Task: estimate the scalar-relativistic LDA result for the As–Rb pair (neutral atoms, isolated) (lowest electronic state found, relative to the separate atoms) (remark: not checked against measurements).
Answer: interaction energy (0.7 Å apart) 607.2 eV, interaction energy (0.8 Å apart) 363.3 eV, interaction energy (0.9 Å apart) 230.4 eV, interaction energy (1 Å apart) 151.5 eV, interaction energy (1.1 Å apart) 101.0 eV and interaction energy (1.2 Å apart) 67.50 eV

Q: What does scalar-relativistic r²SCAN give for the Kr–Sr pair (neutral atoms, isolated) (lowest electronic state found, relative to the separate atoms) (remark: not checked against measurements)?
A: The interaction energy (2.2 Å apart) is 3.581 eV, the interaction energy (2.4 Å apart) is 1.875 eV, the interaction energy (2.6 Å apart) is 1.017 eV, the interaction energy (2.8 Å apart) is 0.586 eV, the interaction energy (3 Å apart) is 0.363 eV and the interaction energy (3.25 Å apart) is 0.217 eV.